Calculated properties

When γ-TeO2 (-2% strain applied along the [001] axis) is calculated with r2SCAN meta-GGA, the theoretical band gap Eg is 3.42 eV. Measurements on unstrained TeO2 (α, P41212) find an optical gap of 3.75 eV.
We ran r²SCAN+D3(BJ) on Y3ScAl4O12 (Pm) and found that its atomic volume is 9.9 Å³/atom.
We ran r2SCAN meta-GGA on HfNb2N (Cmc2_1, no. 36) and found that its ρ_calc is 10.07 g/cm^3, its ⟨dNN⟩ is 2.183 angstrom, its length of lattice vector a is 3.011 angstrom, its unit-cell edge length b is 16.59 angstrom, its unit cell dimension c is 4.994 angstrom and its avg. 1NN shell distance (Nb site) is 2.201 angstrom.
We ran rev-vdW-DF2 on Mg3Sn2ZnO6 (P4mm, no. 99) (pressurized to 1.5 GPa) and found that its direction-averaged hole mass mh (harmonic mean) is 1.904 mₑ.
We ran DD-r²SCANH on Nb2O5 (C2/m, no. 12) ([100]–[010] shear strain: +2.25%) and found that its theoretical band gap Eg is 5.09 eV. As measured, unstrained Nb2O5 (orthorhombic, Pbam) has a band gap of 3.5 eV.
When BeCo2Si (P4/mmm, no. 123) is calculated with r²SCAN+SOC, the theoretical band gap Eg is 0.00 eV.
When BiWN3 (R3c, no. 161) is calculated with HSE06 hybrid DFT, the atomic volume is 13.1 Å³/atom.
When Cr2S3Se (P3m1, no. 156) (ε_biax = +1% in the (0001) plane, all other strains zero) is calculated with rev-vdW-DF2, the energy difference ΔE with respect to the unstrained lattice is 2.379 meV atom⁻¹ and the mean in-plane stress σ∥ (positive = tensile) is 2.387 GPa.
We ran r2SCAN meta-GGA on Co2LiSi (Fm-3m, no. 225) and found that its ρ_calc is 6.418 g/cm^3, its ⟨dNN⟩ is 2.342 angstrom, its length of lattice vector a is 5.409 angstrom and its ⟨d⟩ from the Li site to its 8 NNs is 2.342 angstrom.
We ran GGA-PBEsol on Sr2SnSb2 (Immm, no. 71) and found that its theoretical band gap Eg is 0.00 eV.
We ran r2SCAN meta-GGA on TiIr (Pm-3m) (at 4 GPa) and found that its R at 589 nm is 41.74 % and its refractive index at 193 nm is 1.033.
When HfNb2CrC4 (C2/m, no. 12) is calculated with MACE-MPA-0 (machine-learned potential), the atomic volume is 11.0 Å³/atom.
We ran HSE06 hybrid DFT on SnPtSe4 (C2/m) and found that its theoretical band gap Eg is 1.04 eV.
When K6GaBAs4 (C2, no. 5) is calculated with GGA-PBEsol, the CBM effective mass is 0.33 mₑ.
When Ca2RhPt3 (R-3m) is calculated with GGA-PBEsol (remark: without LO-TO splitting), the maximum zone-center phonon frequency (no LO-TO splitting) is 245 cm-1.
When PbGe10C3 (Imm2, no. 44) is calculated with PET-MAD-S 1.6 (machine-learned potential), the softest optical mode frequency at q = 0 (negative if unstable) is -548.0 cm-1.